Calculated properties

Formula	Case	Method	Remark	Alloy formation energy referenced to the corresponding ZrSe2 and ZrTe2 sheets [meV/atom]
ordered ZrTe1.5Se0.5	freestanding sheet	PW91	doubtful: it includes the strain energy of another functional's geometry	0.969